DFT results

1. Cu2InAlO4 (P-3m1), on the lattice of Cu2GaAlO4: r2SCAN+rVV10 (remark: doubtful) harmonic average of the effective mass of holes over crystal directions 0.893 mₑ
2. PbHgSeTe (R3m): PBE (remark: doubtful: the gap is so narrow that the bands may be crossed or inverted) calculated E_gap 0.1 eV
3. SnCd₂Se₂Te (P3m1), pressure: 6 GPa: PBEsol volume per atom 23 Å³ per atom
4. gallium telluride, sheet, -1.2% in-plane biaxial strain: PBEsol average nearest-neighbor distance 2.536 Å, thickness between the outermost atoms 5.014 Å, minimum first-shell distance around Ga 2.423 Å, maximum distance from Ga to its first-shell neighbors 2.649 Å